Crystal & Symmetry & Theory & E(VB) − E(VB−1) [eV] \\
\hline
monoclinic Ho$_3$Si$_3$O$_{10}$F & P2$_1$/c & r2SCAN meta-GGA & 0.00 \\